Compound & System & Theory & Remark & Result \\
\hline
a-InGaO (In:Ga = 1:2) & In atom (neighbours O at 2.04, 2.04, 2.07 and 2.17 Å; nearest metal Ga at 3.10 Å; 4.2 Å from the defect) at an O vacancy holding one H (charge 0; as H on metal; the missing O was bonded to 1 In and 2 Ga; nearest metals Ga at 1.8 Å, In at 2.2 Å, Ga at 2.3 Å, Ga at 3.3 Å and Ga at 3.7 Å) & LAK on r2SCAN geometries & a learned potential made the glass; this form is never the stable one in HSE06 & site-projected s spin magnetisation (PAW sphere) 0.002 electrons; p-orbital spin population in the atom's PAW sphere 0.001 electrons; d component of the site-projected spin magnetisation (PAW sphere) 0.000 electrons \\
a-InGaZnO4 cooled at a rate of 3 × 10¹² K/s & H atom (neighbours Ga at 1.68 Å (which has 3 O), Ga at 1.98 Å (3 O); nearest O at 2.64 and 2.79 Å) at an O vacancy holding one H (charge 0; as H on metal; the missing O was bonded to 1 In and 2 Ga; nearest metals Ga at 1.8 Å, Ga at 2.2 Å, In at 2.4 Å, In at 3.2 Å and In at 3.7 Å) & LAK on r2SCAN geometries & a learned potential made the glass; it may ionize in a larger cell; this form is never the stable one in HSE06 & site-projected s spin magnetisation (PAW sphere) 0.002 electrons \\
amorphous oxide with a metal composition of In:Ga:Zn = 4:1:1 & Zn atom (neighbours O at 1.83, 1.96 and 2.04 Å; nearest metal Ga at 2.67 Å; 1.85 Å from the defect) at an O vacancy (charge +1; the missing O was bonded to 2 In, 1 Ga and 1 Zn; nearest metals Zn at 1.9 Å, Ga at 2.0 Å, In at 2.5 Å, In at 2.7 Å and Ga at 3.2 Å) & HSE06 on r2SCAN geometries & a learned potential made the glass; the structure isn't a minimum in HSE06; this form is never the stable one in HSE06 & site-projected s spin magnetisation (PAW sphere) 0.027 electrons; p-orbital spin population in the atom's PAW sphere 0.049 electrons; d component of the site-projected spin magnetisation (PAW sphere) 0.020 electrons \\
amorphous In-Ga-Zn oxide (In:Ga:Zn = 3:1:1) & Ga atom (neighbours O at 1.80, 1.84, 1.87 and 1.92 Å; nearest metal Zn at 2.91 Å; 5.99 Å from the defect) at an O vacancy holding one H (charge 0; as H on metal; the missing O was bonded to 2 In and 2 Zn; nearest metals Zn at 1.8 Å, In at 2.1 Å, Zn at 2.5 Å, In at 2.5 Å and Zn at 3.7 Å) & HSE06 on r2SCAN geometries & a learned potential made the glass; it may ionize in a larger cell; this form is never the stable one in HSE06 & site-projected s spin magnetisation (PAW sphere) 0.007 electrons; p-orbital spin population in the atom's PAW sphere 0.005 electrons; d component of the site-projected spin magnetisation (PAW sphere) 0.001 electrons \\